We ran HSE on c-N<sub>4</sub>Zr<sub>3</sub> and found that its theoretical band gap is 1.56 eV. As measured, it has a band gap of 1.6 eV (cubic Th3P4 type, direct; spectroscopy combined with theory, soft X-ray spectroscopy).
We ran HSE on KLiO<sub>5</sub>SiTi in #129 and found that its theoretical band gap is 5.05 eV.
When As<sub>2</sub>Ca<sub>2</sub>Sr<sub>6</sub>Te<sub>5</sub> in #166 is calculated with HSE, the theoretical band gap is 2.33 eV.
When LaTaO4 in C2/c (start: r²SCAN) is calculated with GW (G₀W₀@r2SCAN), the theoretical band gap is 6.20 eV.
When HoTe3 in P-3m1 is calculated with r2SCAN+D4 (remark: 4f levels left out), the theoretical band gap is 0.17 eV.
When La2S3 in Pnma is calculated with HSE, the theoretical band gap is 1.53 eV. Measurements on La2S3 (phase not stated) find a band gap of 2.91 eV.
We ran HSE on Cs<sub>2</sub>O<sub>19</sub>S<sub>6</sub> in #2 and found that its theoretical band gap is 6.90 eV.
When ordered Ge<sub>0.875</sub>Si<sub>0.125</sub>O<sub>2</sub> in #69 is calculated with HSE, the theoretical band gap is 4.07 eV.
When Cs3Bi7O9Te3 in P63 is calculated with r²SCAN, the theoretical band gap is 1.71 eV.
When As<sub>3</sub>CsSi<sub>25</sub> in #156 is calculated with r²SCAN, the theoretical band gap is 0.00 eV.
When Hf<sub>6</sub>Pb<sub>4</sub>B<sub>3</sub> (hafnium lead boride) in #164 is calculated with r²SCAN, the theoretical band gap is 0.00 eV.
When CsYO2 in R-3m is calculated with r2SCAN+rVV10, the theoretical band gap is 3.05 eV.